DFT (LDA) run on Ba-doped m-HfO2 (P21/c), 3.12 cat% Ba, with 1.56% compensating O vacancies, Hf31BaO63 SQS supercell, one configuration, matched to the polar phase's (001) plane at -1% biaxial strain, own lowest-energy orientation (remark: not checked against measurements) finished: average clamped static dielectric constant = 17.2, static relative permittivity perpendicular to the film plane, strain held fixed, long axis along the normal and twofold axis lying in the plane = 14.8, ⟨ε∞⟩ = 5.01, smallest principal component of the clamped static dielectric tensor = 14.4, ε2^S (static, ε1^S ≤ ε2^S ≤ ε3^S, principal values) = 18.4, highest principal static relative permittivity at constant strain = 18.9
hybrid DFT (HSE06) run on polar o-Hf0.25Zr0.75O2 with 6.25% of the cations replaced by Sc and 1.56% of the O sites left vacant as compensation, cell and ions relaxed to zero stress, single Zr23Hf7Sc2O63 SQS cell finished: average clamped static dielectric constant = 23.6, static dielectric tensor component ε11 at fixed strain, with 1 along the long axis a = 20.2, ε22(0), electronic plus ionic, at fixed strain = 24.8, static dielectric constant along the polar c axis at fixed strain = 25.6
DFT (PBEsol) run on perovskite SrTiO3 with 1 Ba for Sr in 4 formula units, (110) film at -2% biaxial strain, space group Pmm2, pseudocubic axes a ≤ b, single domain at 0 K and fixed strain (remark: the same calculation in r2SCAN+rVV10 missed its lab check; functionals disagree over twofold along one direction; functionals disagree on how polar it is; for one orientation of the dopants; the cell is polar, so this may be a frozen ferroelectric's response; omits the quantum motion that keeps real SrTiO3 non-polar) finished: average total (electronic + ionic) dielectric constant = 127, through-thickness static relative permittivity = 115, static εr (E ∥ a) = 126, static permittivity εb = 126, static dielectric constant along c = 127
DFT (r2SCAN) run on 6.25 cat.% Sc-doped tetragonal HfO2 (P42/nmc) with 1.56% compensating plus 3.12% uncompensated vacancies on the O sites, cell and ions relaxed to zero stress, single Hf30Sc2O61 SQS cell (remark: the same calculation in r2SCAN+rVV10 missed its lab check; the tetragonal cell is distorted, and is tetragonal only on average) finished: average clamped static dielectric constant = 26.5, smallest principal component of the clamped static dielectric tensor = 20.2, ε2^S (static, ε1^S ≤ ε2^S ≤ ε3^S, principal values) = 27.3, highest principal static relative permittivity at constant strain = 31.9
DFT (LDA) run on perovskite SrTiO3:La,Al (1 La_Sr + 1 Al_Ti per 4 f.u.), lowest arrangement found, (001) film clamped to the lattice of LaNiO3, space group P2, pseudocubic axes a ≤ b, single domain at 0 K and fixed strain (remark: the same calculation in r2SCAN+rVV10 missed its lab check; for one orientation of the dopants; omits the quantum motion that keeps real SrTiO3 non-polar) finished: average total (electronic + ionic) dielectric constant = 65.1, through-thickness static relative permittivity = 65.0, static εr (E ∥ a) = 53.0, static permittivity εb = 77.2, static dielectric constant along c = 65.0
r2SCAN+rVV10 run on Ga-doped m-ZrO2 (P21/c), 12.5 cat% Ga, with 3.12% compensating O vacancies, Zr28Ga4O62 SQS supercell, one configuration, matched to the polar phase's (111) plane at -2% biaxial strain, own lowest-energy orientation (remark: not checked against measurements; the monoclinic phase is strongly distorted) finished: average clamped static dielectric constant = 22.8, static permittivity normal to the film at fixed strain, with its long axis at about 55° to the film's normal, its twofold axis at about 55° to the film's normal and the normal within its acute angle = 20.9, ⟨ε∞⟩ = 4.72, smallest principal component of the clamped static dielectric tensor = 16.9, ε2^S (static, ε1^S ≤ ε2^S ≤ ε3^S, principal values) = 21.4, highest principal static relative permittivity at constant strain = 30.1
r2SCAN+rVV10 run on P42/nmc Hf0.5Zr0.5O2 containing 6.25 cation% Y, 3.12 cation% Ge and compensating vacancies on 1.56% of O sites, cell and ions relaxed to zero stress, single Zr15Hf14Y2GeO63 SQS cell (remark: this method missed its lab check) finished: average clamped static dielectric constant = 34.7, smallest principal component of the clamped static dielectric tensor = 20.5, ε2^S (static, ε1^S ≤ ε2^S ≤ ε3^S, principal values) = 40.2, highest principal static relative permittivity at constant strain = 43.5
DFT (LDA) run on perovskite SrTiO3 with 1 Hf for Ti in 4 formula units, (110) film at 0% biaxial strain, space group P1, pseudocubic axes a ≤ b, single domain at 0 K and fixed strain (remark: the same calculation in r2SCAN+rVV10 missed its lab check; a very soft mode makes the permittivity uncertain normal to the film; for one orientation of the dopants; the cell is polar, so this may be a frozen ferroelectric's response; omits the quantum motion that keeps real SrTiO3 non-polar) finished: average total (electronic + ionic) dielectric constant = 129, through-thickness static relative permittivity = 162, static εr (E ∥ a) = 164, static permittivity εb = 152, static dielectric constant along c = 71.7
DFT (PBEsol) run on perovskite (SrHfO3)_8 cell with 1 O missing and Y occupying 2 of the Hf positions, minimum-energy configuration among those sampled, fully optimized, Pm symmetry, a ≤ b ≤ c in pseudocubic notation, monodomain, clamped-cell response at 0 K (remark: the same calculation in r2SCAN+rVV10 missed its lab check) finished: average total (electronic + ionic) dielectric constant = 29.3, static εr (E ∥ a) = 35.5, static permittivity εb = 25.9, static dielectric constant along c = 26.6
r2SCAN+rVV10 run on Mg-doped m-Hf0.5Zr0.5O2 (P21/c), 3.12 cat% Mg, with 1.56% compensating O vacancies, Zr16Hf15MgO63 SQS supercell, one configuration, matched to the polar phase's (001) plane at 0% biaxial strain, own lowest-energy orientation (remark: not checked against measurements) finished: average clamped static dielectric constant = 18.2, static relative permittivity perpendicular to the film plane, strain held fixed, long axis along the normal and twofold axis lying in the plane = 15.4, ⟨ε∞⟩ = 4.69, smallest principal component of the clamped static dielectric tensor = 15.0, ε2^S (static, ε1^S ≤ ε2^S ≤ ε3^S, principal values) = 19.5, highest principal static relative permittivity at constant strain = 20.1
r2SCAN+rVV10 run on tetragonal (P42/nmc) Hf0.5Zr0.5O2 with Al on 6.25% of the cation sites and compensating vacancies on 1.56% of the O sites, clamped to the polar phase's (111) plane at 0% biaxial strain, in its own lowest orientation, one quasi-random Hf15Zr15Al2O63 cell (remark: this method missed its lab check; the tetragonal cell is distorted, and is tetragonal only on average; functionals disagree widely) finished: average clamped static dielectric constant = 46.8, out-of-plane static permittivity at fixed strain, fourfold axis about 55° from the film normal = 34.9, smallest principal component of the clamped static dielectric tensor = 18.8, ε2^S (static, ε1^S ≤ ε2^S ≤ ε3^S, principal values) = 39.9, highest principal static relative permittivity at constant strain = 81.8
DFT (PBEsol) run on polar o-HfO2 with 6.25% of the cations replaced by Sr and 3.12% of the O sites left vacant as compensation, (111) film, εxx = εyy = -2%, single SQS cell (Hf30Sr2O62) (remark: not checked against measurements) finished: average clamped static dielectric constant = 22.8, ε⊥ (static, normal to the film plane, fixed strain) = 25.8, ⟨ε∞⟩ = 5.02, static dielectric tensor component ε11 at fixed strain, with 1 along the long axis a = 19.9, ε22(0), electronic plus ionic, at fixed strain = 22.5, static dielectric constant along the polar c axis at fixed strain = 26.0
DFT (r2SCAN) run on Ge-doped t-ZrO2 (P42/nmc, 6.25% Ge on cation sites), cell and ions relaxed to zero stress, single Zr30Ge2O64 SQS cell (remark: the same calculation in r2SCAN+rVV10 missed its lab check) finished: average clamped static dielectric constant = 44.5, smallest principal component of the clamped static dielectric tensor = 19.0, ε2^S (static, ε1^S ≤ ε2^S ≤ ε3^S, principal values) = 55.1, highest principal static relative permittivity at constant strain = 59.3
DFT (PBEsol) run on perovskite SrTiO3 with 2 Ca for Sr in 8 formula units, one quasi-random cell, stress-free, space group Pmm2, pseudocubic axes a ≤ b ≤ c, single domain at 0 K and fixed strain (remark: the same calculation in r2SCAN+rVV10 missed its lab check; the perovskite cell's tilts and polarity may come from its cation order; a very soft mode makes the permittivity uncertain along one axis; the cell is polar, so this may be a frozen ferroelectric's response; omits the quantum motion that keeps real SrTiO3 non-polar) finished: average total (electronic + ionic) dielectric constant = 426, static εr (E ∥ a) = 660, static permittivity εb = 540, static dielectric constant along c = 81.3
r2SCAN+rVV10 run on polar o-Hf0.5Zr0.5O2 with 6.25% of the cations replaced by La and 1.56% of the O sites left vacant as compensation, (111) film, εxx = εyy = -1%, single SQS cell (Hf15Zr15La2O63) (remark: not checked against measurements) finished: average clamped static dielectric constant = 23.2, ε⊥ (static, normal to the film plane, fixed strain) = 24.2, ⟨ε∞⟩ = 4.86, static dielectric tensor component ε11 at fixed strain, with 1 along the long axis a = 20.8, ε22(0), electronic plus ionic, at fixed strain = 24.0, static dielectric constant along the polar c axis at fixed strain = 24.9
DFT (r2SCAN) run on Er-doped m-Hf0.5Zr0.5O2 (P21/c), 6.25 cat% Er, with 1.56% compensating O vacancies, cell and ions relaxed to zero stress, single Hf15Zr15Er2O63 SQS cell finished: average clamped static dielectric constant = 18.5, smallest principal component of the clamped static dielectric tensor = 15.7, ε2^S (static, ε1^S ≤ ε2^S ≤ ε3^S, principal values) = 19.1, highest principal static relative permittivity at constant strain = 20.6